DFT results

r2SCAN meta-GGA predicts that PbSnIn2 (I-42d, No. 122) (remark: doubtful: it includes the strain energy of another functional's geometry) has a formation energy referenced to the I-4m2 phases of InSn and InPb of -5.117 meV/atom. rev-vdW-DF2 predicts that PbSn3In4 (I-42m, No. 121) (remark: doubtful: it includes the strain energy of another functional's geometry) has a formation energy referenced to the I-4m2 phases of InSn and InPb of -2.043 meV/atom.